First-principles data

| Compound | Symmetry | System | Theory | Remark | Result |
|---|---|---|---|---|---|
| Sr3Ca3As4P2 | P-62m | holes | r2SCAN with spin–orbit coupling | The undoped crystal's own electrons and holes change the coefficient by 10 μV/K or more up to 10¹⁹ per cm³ at 600 K and up to 10²⁰ at 900 K, and the second set's often at heavier doping and lower temperature too. Those values, of which some even have their sign reversed, hang on the gap, and on giving electrons and holes the same relaxation time. r2SCAN usually makes a gap too narrow. HSE06 gives these bands a gap of 0.65 eV | highest power factor over relaxation time (with a coefficient of at least 100 microvolt per K, 300 K) 3.6 ×10¹⁰ W/(m K² s) |
| orthorhombic CaO$_4$Sc$_2$ | No. 63 | holes in the valence band | HSE06 with spin–orbit coupling | - | highest power factor over relaxation time (300 K) 11 ×10¹⁰ W/(m K² s); highest power factor over relaxation time (600 K) 22 ×10¹⁰ W/(m K² s); highest power factor over relaxation time (900 K) 34 ×10¹⁰ W/(m K² s) |
| tetragonal F$_6$Li$_2$Pd | No. 136 | holes in the valence band | HSE06 with spin–orbit coupling | The holes are so heavy that they may hop rather than move in bands, which the calculation assumes | highest power factor over relaxation time (300 K) 11 ×10¹⁰ W/(m K² s); highest power factor over relaxation time (600 K) 11 ×10¹⁰ W/(m K² s); highest power factor over relaxation time (900 K) 9.1 ×10¹⁰ W/(m K² s) |
| monoclinic AsGe$_2$P$_3$Zn$_2$ | No. 5 | free carriers (electrons) | r2SCAN with spin–orbit coupling | - | highest power factor over relaxation time (with a coefficient of at least 100 microvolt per K, 300 K) 21 ×10¹⁰ W/(m K² s) |